DFT results

HgMg₃Zn₂S₄Se₂ (Cm, no. 8) by r2SCAN+D4 (remark: doubtful: it includes the strain energy of another functional's geometry) → energy relative to the composition-weighted average of HgZn₅S₄Se₂ and HgMg₅S₄Se₂ in their Cm forms 12.87 meV per atom